First-principles data

compound, case, functional, remark, XPS chemical shift ΔEb of the O 1s level relative to its mean in the defect-free film [eV]
amorphous 10:1:1 indium-gallium-zinc oxide, "O atom (of a hydroxyl; neighbours In at 2.23 Å (which has 6 O), In at 2.26 Å (6 O), In at 2.48 Å (6 O); H at 0.977 Å; 0.98 Å from the defect) at interstitial H (charge -1; as a hydroxyl; nearest metals In at 2.4 Å, In at 2.7 Å, In at 2.8 Å, Ga at 2.9 Å and In at 3.4 Å)", LAK ΔSCF on r²SCAN geometries, "a learned potential made the glass; the structure isn't a minimum in HSE06; it may ionize in a larger cell; metals trap two of the electrons, and in HSE06 such forms are almost never as stable as charge +1; includes a lasting rearrangement of the glass; without the cell's charged background, about 0.2 eV higher per unit of positive charge", 1.69